Calculated properties

* NbB2 (P6/mmm), vacancy-assisted Fe migration, Nb-site substitutional–vacancy pair, vacancy also on the Nb site: optB86b-vdW on r2SCAN geometries (remark: the same calculation in r2SCAN missed its lab check; an upper bound) E_a for diffusion at constant c_v 4.56 eV